{"formula": "stannite CFTS", "xc": "r2SCAN and PBEsol+U", "position of the strongest infrared absorption band [1/cm]": 325, "intensity of the strongest IR band [km/mol]": 484, "total intensity of the IR-active modes [km/mol]": 1268, "highest polar longitudinal optical phonon frequency [1/cm]": 339}